Calculated properties

| formula | case | functional | remark | result |
|---|---|---|---|---|
| NH₂/NH-terminated β-Si₃N₄(0001) (6.0 NH₂ nm⁻², 6.0 NH nm⁻²) | band of the rock of CH2 bonded to C and Si (mixed with the rock of CH3 bonded to C; one mode per cell) at the reacting site after the step N-H* + Si(nPr)Cl3 → N-Si(nPr)Cl2* + HCl, cell covering 1.5 square nanometres | GGA-PBEsol | not checked against measurements; the product may have lower forms; rough, from few k-points | in-plane infrared intensity Ix + Iy per cell 32 km/mol |
| α-cristobalite SiO₂(101) with a single-silanol density of 4.9 nm⁻² | band of the bend of OH bonded to Si (the higher in wavenumber of 2 such; one mode per cell) at the reacting site before the step Zn-O-H* + HfCl4 → Zn-O-HfCl3* + HCl (earlier: ZnMe2 binds at O-H and loses Me as CH4, then H2O replaces the grafted group's Me with OH, releasing CH4), cell covering 1.6 square nanometres | GGA-PBEsol | not checked against measurements; rough, from few k-points | in-plane infrared intensity Ix + Iy per cell 54 km/mol |
| Si(100)-(2×1), with one H on each dimer atom | band of the bend of CH bonded to two C (mixed with the C-C stretch of CH bonded to two C; the highest in wavenumber of 7 such; one mode per cell) at the reacting site after the step Si-H* + CoCp2 → Si-C5H5* + CoH(C5H5), 1.2 nm² cell | rev-vdW-DF2 | not checked against measurements; the product may have lower forms | IR intensity per cell from the dynamic dipole normal to the surface 0.1 km/mol |
| surface-hydroxylated α-Al₂O₃(0001) with bridge-bonded OH at an areal density of 15.3 nm⁻² | band of the rock of CH3 bonded to C (mixed with the twist of CH2 bonded to C and Zn; wag of CH2 bonded to C and Zn; the lower in wavenumber of 2 such; 2 modes per cell) at the reacting site after the step O-SiMe3* + ZnEt2 → O-ZnEt* + SiMe3Et (earlier: SiMe3(NMe2) binds at O-H and loses NMe2 as HNMe2), cell covering 1.4 square nanometres | GGA-PBEsol | not checked against measurements; another conformer than in r2SCAN+rVV10; the product may have lower forms | IR intensity per cell from the dynamic dipole normal to the surface 1.4 km/mol |
| OH-terminated amorphous InGaZnO₄ (6.9 OH nm⁻²) | band of the antisymmetric C-H stretch of CH3 bonded to C (mixed with the antisymmetric C-H stretch of CH2 bonded to C and Zn; 3 modes per cell) at the reacting site before the step O-H* + O-ZnEt* → (O)2Zn* + C2H6 (earlier: ZnEt2 binds at O-H and loses Et as C2H6), cell covering 1.2 square nanometres | GGA-PBEsol | not checked against measurements; one small patch, and a learned potential made the glass; rough, from few k-points | in-plane infrared intensity Ix + Iy per cell 28 km/mol |